First-principles data

Calculations on Al3BN4 (Pm, monoclinic) with DFT (r2SCAN) yield an electronic contribution to the dielectric constant from r2SCAN of 4.43.
Calculations on Na2Be4SiP2 (I4/mmm, tetragonal) with DFT (r2SCAN) yield an electronic contribution to the dielectric constant from r2SCAN of 11.99.
Calculations on hexagonal Li2O2 (P63/mmc) with DFT (r2SCAN) yield an electronic contribution to the dielectric constant from r2SCAN of 2.84.
With DFT (r2SCAN), we obtain for Li3AlF6 (R3, rhombohedral) an electronic contribution to the dielectric constant from r2SCAN of 1.94.
With DFT (r2SCAN), we obtain for Na2CdSe2 (Pnma, orthorhombic) an electronic contribution to the dielectric constant from r2SCAN of 5.12.
With DFT (r2SCAN), we obtain for Sr2MgPoO6 (R-3, rhombohedral) an electronic contribution to the dielectric constant from r2SCAN of 4.00.
With DFT (r2SCAN), we obtain for NaAu(CO3)2 (Cmme, orthorhombic) an electronic contribution to the dielectric constant from r2SCAN of 2.55.
Calculations on NaAgI2 (I41/amd) with DFT (r2SCAN) yield an electronic contribution to the dielectric constant from r2SCAN of 4.52.